First-principles data

Crystal & Space group & System & Method & Remark & Result \\
\hline
tetragonal Mo$_2$SiP & P4mm & - & r2SCAN-L & - & cell volume per atom 14.0 Å³/atom \\
cubic MgYAuGa intermetallic & F$\bar{4}$3m & - & r2SCAN & without LO-TO splitting & ω$_{max}$(Γ) 211 cm⁻¹ \\
orthorhombic Y$_4$P$_3$Sb & Cmmm & - & r2SCAN+SOC & - & formation energy -1.72 eV atom⁻¹ \\
MnSi2 & P4/mmm & - & r2SCAN & - & cell volume per atom 12.8 Å³/atom \\
rhombohedral SnGeSi$_8$ & R3m & - & HSE06 & doubtful: it includes the strain energy of another functional's geometry & formation energy 0.07 eV atom⁻¹ \\
CoNiTe2O2 & P4mm & +1.2% biaxial strain in the (001) plane & PBEsol & - & out-of-plane strain normal to (001) -1.613 % \\
rhombohedral KB$_2$NbO$_6$ & R$\bar{3}$ & - & r2SCAN+D3(BJ)-ATM & - & formation energy -2.70 eV atom⁻¹ \\
orthorhombic Cu$_2$GeSeTe$_2$ & Cmc2$_1$ & - & PET-OMat-S (machine-learned potential) & - & modulus of rigidity (Hill average) 18.06 GPa; isotropic Young's modulus in the Voigt–Reuss–Hill (VRH) scheme 48.53 GPa; Poisson's ratio (Voigt–Reuss–Hill average) 0.344; longitudinal sound speed in the polycrystalline material 3.636 km/s; isotropic aggregate V$_S$ 1.775 km/s; Debye temperature from elastic constants 201.0 K \\